According to HSE06 + SOC, hole-type charge carriers in Ba$_3$CaSb$_2$O$_9$ in No. 15 (remark: The holes are so heavy that they may hop rather than move in bands, which the calculation assumes) has a max. power factor/τ (T = 300 K) of 11 ×10¹⁰ W/(m K² s), a max. power factor/τ (T = 600 K) of 14 ×10¹⁰ W/(m K² s) and a max. power factor/τ (T = 900 K) of 17 ×10¹⁰ W/(m K² s). At the HSE06 + SOC level, holes in CaTiSi2O7 in C2 shows a thermopower at 900 K for a doping level of 1e+18 cm⁻³ of 816 μV/K, a thermopower at 900 K for a doping level of 1e+19 cm⁻³ of 617 μV/K, a thermopower at 900 K for a doping level of 1e+20 cm⁻³ of 419 μV/K and a thermopower at 900 K for a doping level of 1e+21 cm⁻³ of 225 μV/K. At the r2SCAN+rVV10 level, VO$_3$ in No. 12 shows a slope of ω(P) for the highest-energy phonon of -1.6 cm-1/GPa, a mode Grüneisen parameter γ(ω$_{max}$) of -0.01 and an incompressibility of 12 GPa. At the r2SCAN+rVV10 level, NaC$_6$O$_2$Br$_4$ in No. 14 shows an rms displacement of O along the a axis at 298 K of 0.104 Å, an rms displacement u$_{rms}$ of O along [010] at T = 298 K of 0.170 Å, a root-mean-square displacement of oxygen along the c axis at 298 K of 0.174 Å, an rms displacement of Br along the a axis at 298 K of 0.162 Å, an rms displacement u$_{rms}$ of Br along [010] at T = 298 K of 0.155 Å and a root-mean-square displacement of bromine along the c axis at 298 K of 0.155 Å. At the r2SCAN+U level, FeZr$_3$F$_{15}$ in No. 167 shows a vibrational free energy F$_{vib}$ at T = 50 K of 56 meV/atom, a vibrational free energy F$_{vib}$ at T = 100 K of 54 meV/atom, a vibrational free energy F$_{vib}$ at T = 200 K of 44 meV/atom, a vibrational free energy F$_{vib}$ at T = 298 K of 27 meV/atom, a vibrational free energy F$_{vib}$ at T = 600 K of -67 meV/atom and a vibrational free energy F$_{vib}$ at T = 1000 K of -248 meV/atom. At the r²SCAN level, ScZr$_3$N$_4$ in No. 221 shows a first-neighbor distance r(Sc–N) of 2.28 Å and a first-neighbor distance r(Zr–N) of 2.28 Å. According to r2SCAN+U, CuCoPdO$_4$ in No. 74 has a c$_v$ at 298 K of 0.438 kJ/(kg K). According to r²SCAN, Sc$_6$MoO$_{12}$ in No. 148 has a highest polar LO phonon frequency of 769 cm-1. According to r²SCAN, Y$_3$Au$_3$Sb$_4$ in No. 220 has a vibrational free energy F$_{vib}$ at T = 50 K of 19 meV/atom, a vibrational free energy F$_{vib}$ at T = 100 K of 13 meV/atom, a vibrational free energy F$_{vib}$ at T = 200 K of -15 meV/atom, a vibrational free energy F$_{vib}$ at T = 298 K of -54 meV/atom, a vibrational free energy F$_{vib}$ at T = 600 K of -219 meV/atom and a vibrational free energy F$_{vib}$ at T = 1000 K of -498 meV/atom. At the r²SCAN level, Cs$_2$CdP$_2$O$_7$ in No. 62 shows a frequency of the strongest IR mode of 1089 cm-1, an intensity of the strongest IR band of 1824 km/mol, a total integrated IR intensity of 6206 km/mol and a highest polar LO phonon frequency of 1204 cm-1. At the r²SCAN level, ZrMn$_2$ in No. 194 shows an ω$_{max}$ of 309 cm-1, an average phonon wavenumber of 180 cm-1, a Θ$_D$ from the first moment of the phonon DOS of 344 K, a width of the largest phonon bandgap of 0 cm-1, a zero-point energy (ZPE) of 33.4 meV/atom and a c$_v$ at 298 K of 0.348 kJ/(kg K). According to r²SCAN, SrAl$_2$S$_4$ in No. 70 (T/K = 300) has a median group velocity of heat-carrying phonons along the direction of lowest thermal conductivity of 2.1 km s⁻¹ and a τ$_{median}$ of heat carriers along the axis of smallest κ of 20 ps. According to r2SCAN+rVV10, LiOH in No. 129 has a c$_v$ at 298 K of 1.98 kJ/(kg K). According to r2SCAN+rVV10, CuPdF$_4$ in No. 14 has a mean phonon frequency ⟨ω⟩ for Cu atoms of 205 cm-1, a mean phonon frequency ⟨ω⟩ for Pd atoms of 188 cm-1 and a mean phonon frequency ⟨ω⟩ for F atoms of 313 cm-1. According to r2SCAN+U and HSE06, CrZrNbO6 in P42nm has a clamped-ion dielectric permittivity ε(∞) of 5.04, an ε$_{ion}$ of 27.0, a RI of 2.24, a Δn of 0.135, a below-gap reflectance of 0.147 and an electronic polarizability α$_e$ of 14.2 Å³ per formula unit. At the r2SCAN + SOC level, Cu2HgSiSe4 in I-42m (remark: The undoped crystal's own electrons and holes change the coefficient by 10 μV/K or more up to 10¹⁸ per cm³ at 300 K, up to 10¹⁹ at 600 K and up to 10²⁰ at 900 K, and the second set's often at heavier doping and lower temperature too. Those values, of which some even have their sign reversed, hang on the gap, and on giving electrons and holes the same relaxation time. r2SCAN usually makes a gap too narrow. HSE06 gives these bands a gap of 0.88 eV) shows an intrinsic electron or hole concentration at 300 K of 7.2e+16 per cm³, an intrinsic electron or hole concentration at 600 K of 1.8e+18 per cm³ and an intrinsic electron or hole concentration at 900 K of 8.5e+18 per cm³. At the r²SCAN level, RbNd2CuS4 in Cmcm shows a highest polar LO phonon frequency of 327 cm-1. According to r²SCAN, HfCoAs in No. 216 (T/K = 300) has a Λ$_{median}$ of heat-carrying phonons of 96 nm, a κ-weighted median phonon speed of 2.7 km s⁻¹ and a median lifetime of the phonons responsible for heat conduction of 33 ps. At the r²SCAN level, RbTlO$_2$ in No. 166 shows a static dielectric constant κ of 13.4. According to r2SCAN + SOC, CB electrons in Sr$_6$CaZr(BO$_3$)$_6$ in No. 148 (remark: The electrons are so heavy that they may hop rather than move in bands, which the calculation assumes) has a thermopower at 900 K for a doping level of 1e+18 cm⁻³ of -793 μV/K, a thermopower at 900 K for a doping level of 1e+19 cm⁻³ of -594 μV/K, a thermopower at 900 K for a doping level of 1e+20 cm⁻³ of -396 μV/K and a thermopower at 900 K for a doping level of 1e+21 cm⁻³ of -194 μV/K. At the r²SCAN level, Cr$_3$Rh in No. 223 shows an average self-force constant of Cr of 129 N/m and an average self-force constant of Rh of 158 N/m. At the r²SCAN level, Ca$_3$MgSn$_2$ in No. 72 shows an rms displacement of Ca along the a axis at 298 K of 0.134 Å, an rms displacement u$_{rms}$ of Ca along [010] at T = 298 K of 0.115 Å, a root-mean-square displacement of calcium along the c axis at 298 K of 0.125 Å, an rms displacement of Mg along the a axis at 298 K of 0.114 Å, an rms displacement u$_{rms}$ of Mg along [010] at T = 298 K of 0.118 Å and a root-mean-square displacement of magnesium along the c axis at 298 K of 0.120 Å. At the r²SCAN level, Ba$_3$Al$_2$N$_4$ in No. 15 shows a mean phonon frequency ⟨ω⟩ for Ba atoms of 95 cm-1, a mean phonon frequency ⟨ω⟩ for Al atoms of 404 cm-1 and a mean phonon frequency ⟨ω⟩ for N atoms of 424 cm-1. At the r2SCAN + SOC level, CB electrons in Ca$_3$WO$_6$ in No. 148 shows a max. power factor/τ (T = 300 K) of 10 ×10¹⁰ W/(m K² s), a max. power factor/τ (T = 600 K) of 11 ×10¹⁰ W/(m K² s) and a max. power factor/τ (T = 900 K) of 9.7 ×10¹⁰ W/(m K² s).